## NaYI4O12 [No. 9]
r2SCAN+rVV10 results
E_form: -1.10 eV atom⁻¹

## Sr2WMoO6 [P21/c]
r2SCAN+U results
E_form: -2.69 eV atom⁻¹

## GeVO4 [I41md]
r2SCAN+U results
E_form: -2.20 eV atom⁻¹

## ScNi9In2 [R-3m]
r²SCAN results
E_form: -0.17 eV atom⁻¹

## SnLa2SrO6 [No. 148]
r²SCAN results
E_form: -3.01 eV atom⁻¹

## PtAg2Au [R-3m]
r²SCAN results
E_form: -0.07 eV atom⁻¹

## Ag3Pd4 [No. 139]
r²SCAN results
E_form: -0.05 eV atom⁻¹

## Rb3La3ZrTe8 [R-3m]
r2SCAN+rVV10 results
E_form: -1.56 eV atom⁻¹

## Zn5Rh5Sr2 [No. 47]
r²SCAN results
E_form: -0.43 eV atom⁻¹

## Mn12Lu2P7 [No. 174]
r²SCAN results
E_form: -0.75 eV atom⁻¹

## Ta4FeSe8 [No. 194]
r²SCAN results
E_form: -0.88 eV atom⁻¹

## LaBa [No. 129]
r²SCAN results
E_form: 0.09 eV atom⁻¹

## In3Au3Cu2Pd [No. 189]
r²SCAN results
E_form: -0.16 eV atom⁻¹

## AuAgSe [No. 9]
r2SCAN+rVV10 results
E_form: -0.03 eV atom⁻¹

## Pb3Te2I2 [No. 12]
r2SCAN+rVV10 results
E_form: -0.57 eV atom⁻¹

## AuSi [No. 12]
r²SCAN results
E_form: 0.01 eV atom⁻¹